Calculated properties

## Sr4CuO5 [I4/m]
r2SCAN results
net moment: 0.10 μB per atom

## Al₂Os₃Mn [Cmmm], external pressure of 8 GPa
LDA results
net moment: 0.36 μB per atom

## Mn₄ZnSe₂Te₃ [I-4m2]
r2SCAN results
net moment: 2.00 μB per atom

## Fe3Ni5 [R-3m], at 2.5 GPa
PBEsol results
net moment: 1.32 μB per atom

## FeBaSeO₆ [C2], parallel spin alignment
optPBE-vdW results
net moment: 0.22 μB per atom

## CoIr₂W [Ama2]
WC results
net moment: 0.10 μB per atom

## cubic MnKCl₃, (111) biaxial strain, ε∥ = -3%, ε⊥ = 0
PBEsol+U results
net moment: 0.00 μB per atom

## Mn₄C [Pm-3m], cell parameters taken from Mn₄N
HSE06 results
net moment: 3.14 μB per atom